DFT results

amorphous GeSe, reaction Ge-Ge + H2O → Ge-OH + H-Ge of one molecule with one Ge-Ge bond, at one 2.56 Å bond picked as typical, with the attacked Ge bonded to 1 Se and 2 Ge, and the leaving Ge to 1 Se and 3 Ge at angles of 98°, 128° and 132° to the bond, before the molecule comes
functional: r²SCAN+rVV10
remark: a learned potential made the glass
Bader charge on the attacked Ge atom: 0.38 e
partial charge (Bader) on the leaving Ge: 0.30 e